Calculated properties

Task: estimate the PBEsol result for perovskite RbMnF3 (space group Pm-3m) (-1.5% biaxial strain in the (001) plane).
Answer: mean electron mass 0.47 m_e

Q: What does PBE give for MgZn2S2Se (space group P3m1)?
A: The mean electron mass is 0.16 m_e.

Q: What does PBE give for Li2BiNbO6 (space group R-3)?
A: The mean electron mass is 0.75 m_e.

Q: What does rev-vdW-DF2 give for Ge2As2Te5 (space group P-3m1)?
A: The mean electron mass is 0.08 m_e.

Q: What does GLLB-SC give for a free-standing 2D crystal of Hf3TiSe8 (in-plane uniaxial ε = +1%, ⊥ shortest lattice translation, other dimensions kept constant)?
A: The mean electron mass is 0.50 m_e.

Task: estimate the r2SCAN result for MgZnGe2O6 (space group R3).
Answer: mean electron mass 0.30 m_e

Task: estimate the r2SCAN result for Na2HCl (space group P4/mbm).
Answer: mean electron mass 0.47 m_e

Q: What does revPBE give for Hf3Si3N8 (space group R3) (strained +2.25% in shear between [0001] and [1-100]) (remark: doubtful)?
A: The mean electron mass is 1.01 m_e.

Task: estimate the r2SCAN result for Cs3IBr2 (space group P-6m2).
Answer: mean electron mass 0.40 m_e

Task: estimate the PBEsol result for Sr3MgHF7 (space group Amm2).
Answer: mean electron mass 1.45 m_e

Q: What does PBE give for InAl4BN6 (space group P3m1)?
A: The mean electron mass is 0.43 m_e.

Task: estimate the PBE result for RbTlBi2O4 (space group C2) (-2% uniaxial strain along [100]) (remark: doubtful: the k-points may have missed a band edge, or a crossing of bands).
Answer: mean electron mass 0.64 m_e